{"formula": "LuScIr2", "sg": "Fm-3m", "xc": "phonons alone in PBEsol, at 300 K, with spin-orbit coupling", "phonon-limited electrical resistivity at 300 K including spin-orbit coupling [uOhm cm]": 6.48, "electron λ_mfp (300 K, with SOC) [nm]": 59.1}
{"formula": "RuWTa2", "sg": "Fm-3m, no. 225", "xc": "phonons alone in PBEsol, at 300 K, with spin-orbit coupling", "phonon-limited electrical resistivity at 300 K including spin-orbit coupling [uOhm cm]": 10.66, "electron λ_mfp (300 K, with SOC) [nm]": 27.8}